First-principles data

cubic NaLi4Zn3F12 (space group Im-3, cubic) by r2SCAN → heat of formation -2.69 eV atom⁻¹
tetragonal LaMnNiC2 (space group I-4m2, tetragonal) by r2SCAN → heat of formation -0.15 eV atom⁻¹
hexagonal InGa3Sn3 (space group P63/m, hexagonal) by r2SCAN → heat of formation 0.20 eV atom⁻¹
trigonal NaCmF4 (space group P3, trigonal) by r2SCAN → heat of formation -3.86 eV atom⁻¹
orthorhombic Ti3Mn2RuSi3 (space group Amm2, orthorhombic) by r2SCAN → heat of formation -0.71 eV atom⁻¹
orthorhombic Li5VCl8 (space group Cmmm, orthorhombic) by r2SCAN+U → heat of formation -1.90 eV atom⁻¹
tetragonal RuRhPt4 (space group P4/mmm, tetragonal) by r2SCAN → heat of formation -0.02 eV atom⁻¹
tetragonal SmRu2Ge2 (space group I4/mmm, tetragonal) by r2SCAN → heat of formation -0.72 eV atom⁻¹
rhombohedral Sr3Zn7Al2 (space group R-3m, rhombohedral) by r2SCAN → heat of formation -0.20 eV atom⁻¹
rhombohedral Pd12Cu6Sb (space group R-3, rhombohedral) by r2SCAN → heat of formation -0.15 eV atom⁻¹
tetragonal La4MgAg5 (space group P4/mmm, tetragonal) by r2SCAN → heat of formation -0.22 eV atom⁻¹
monoclinic K2ZrBr2Cl4 (space group C2/m, monoclinic) by r2SCAN+rVV10 → heat of formation -2.14 eV atom⁻¹